Calculated properties

## AlHf4N3 [P63/mmc]
r²SCAN results
formation energy: -1.54 eV per atom

## V2AlC MAX phase [P63/mmc]
GGA-PBEsol results
smallest principal value of the phonon-limited resistivity tensor at 300 K: 12.16 μΩ-cm
ratio of the resistivity along the least conductive direction to that along the most conductive: 4.01
electron-phonon resistivity at 77 K in the Ziman approximation: 0.88 μΩ-cm
phonon-limited (1/ρ)(dρ/dT) at T = 300 K: 0.461 % per K
Drude transport lifetime τ_tr at T = 300 K: 19.0 fs
Drude plasma frequency ω_p from PBEsol: 3.99 eV

## Nb2VC3 [C2/m]
r²SCAN results
net magnetization: 0.00 μ_B/atom

## MnFe2Ge3 [Cmmm]
r2SCAN, from the optical spectrum results
intraband plasma energy ħω_p: 2.98 eV

## BaLaSmCuO5 [Cmmm]
Boltzmann equation in r2SCAN+rVV10 results
wave-like tunneling fraction of the lattice thermal conductivity at 300 K from r2SCAN with van der Waals corrections: 13.1 %
average frequency-normalised phonon broadening at 300 K from r2SCAN including dispersion interactions: 2.6 %

## Cu2InAlS4 [I-4]
r2SCAN+rVV10 results
formation energy: -0.80 eV per atom

## In2GeS4 [C2/m]
r²SCAN results
mass density: 4.57 g/cm^3
decomposition energy ΔE_d (compound minus competing phases): 80 meV per atom
cohesion energy: 3.48 eV per atom

## HfZr2C3 [Immm]
r²SCAN results
mass density: 8.53 g/cm^3
decomposition energy ΔE_d (compound minus competing phases): 4 meV per atom
cohesion energy: 7.79 eV per atom
D(E_F): 0.13 per eV per atom